PBEsol predicts that ordered CdS0.6Te0.4 (I-4m2, No. 119) has an elastic tensor component C13 of 45.63 GPa, an elastic tensor component C33 of 59.58 GPa, an elastic tensor component C44 of 21.34 GPa, a ν_VRH of 0.364, a longitudinal wave velocity of the polycrystalline aggregate of 3.677 km s⁻¹ and a v_t (polycrystal) of 1.701 km s⁻¹. PBEsol gives Sr2NaSbO (P4/mmm, No. 123) an elastic tensor component C13 of 23.73 GPa, an elastic tensor component C33 of 90.11 GPa, an elastic tensor component C44 of 38.95 GPa, a ν_VRH of 0.194, a longitudinal wave velocity of the polycrystalline aggregate of 4.653 km s⁻¹ and a v_t (polycrystal) of 2.868 km s⁻¹. HSE06 gives B2NP (P-4m2, No. 115) an elastic tensor component C13 of 124.5 GPa, an elastic tensor component C33 of 508.6 GPa, an elastic tensor component C44 of 251.0 GPa, a ν_VRH of 0.149, a calculated Vickers hardness (empirical relation) of 34.18 GPa and a longitudinal wave velocity of the polycrystalline aggregate of 12.99 km s⁻¹. r²SCAN predicts that HgAsP (R3m, No. 160) has an elastic tensor component C13 of 6.88 GPa, an elastic tensor component C33 of 20.80 GPa, an elastic tensor component C44 of 2.73 GPa and a ν_VRH of 0.272.